Simulation summary

Crystal	Space group	Case	Theory	Remark	Result
ZrPtSi	No. 189	-	SevenNet-l3i5 (machine-learned potential)	-	elastic constant C44 69.99 GPa; Poisson's ratio (Hill average) 0.350; longitudinal speed of sound in a polycrystal 5.056 km/s; transverse speed of sound in a polycrystal 2.429 km/s; elastic Debye temperature 318.6 K
NiAlCl₆	No. 12	+4.5% equibiaxial strain in (100), other strain components zero	rev-vdW-DF2	-	net magnetic moment 0.1 μB per atom
V₂Ru₃Ir₃	No. 166	shear strain of +1.8% between the [0001] and [112̄0] directions	HSE06	doubtful: the k-mesh, or the interpolation on it, may be too coarse	density of states within about 0.2 eV of the Fermi level 0.632 states/eV per atom
Ti₂Cu₃Al	No. 65	-	optB88-vdW	doubtful: it includes the strain energy of another functional's geometry	formation energy -0.1 eV per atom